First-principles data

r²SCAN run on cobalt yellow (K3CoN6O12), neutral H_i, 44-atom supercell finished: total magnetic moment per cell = 1 μ_B, maximum spin magnetic moment on a single atom = 0.257 μ_B
WC run on Bi2CuO4 (space group P4/ncc), Sb substituting for Bi, 1 in 8 (remark: not the ground state; doubtful: the run may have ended in a false, metastable or unconverged electronic or spin state) finished: total magnetic moment per cell = 0.004 μ_B, maximum spin magnetic moment on a single atom = 0.001 μ_B
vdW-DF-cx run on FeGa3 (space group #136), Br_Ga (3-fold site), site fraction 1/24 (remark: doubtful: the moment doesn't fit the electron count, so bands are partly filled on this k-mesh) finished: total magnetic moment per cell = 1.133 μ_B, maximum spin magnetic moment on a single atom = 0.543 μ_B
LDA run on LaAlTa2O8 (space group #8), neutral V_Ta (site 2 of 2), 48-atom supercell finished: total magnetic moment per cell = 1.001 μ_B, maximum spin magnetic moment on a single atom = 0.467 μ_B